DFT-r2SCAN run on low-density amorphous InGaZnO4 (4.75 g/cm³), Ga atom (bonded to 4 O; 2.30 Å from the defect) at an O vacancy (charge +2; the missing O was bonded to 1 In, 1 Ga and 1 Zn; nearest metals Zn at 1.7 Å, In at 2.3 Å, Ga at 2.3 Å, Ga at 3.3 Å and Zn at 3.5 Å) (remark: not checked against measurements; a learned potential made the glass; without the cell's charged background, about 0.2 eV higher per unit of positive charge; with the core hole its sign may differ) finished: initial-state Ga 1s binding-energy shift (relative to its element's mean in the defect-free film) = 0.67 eV, initial-state Ga 1s binding-energy shift (relative to the same atom without the defect) = 0.41 eV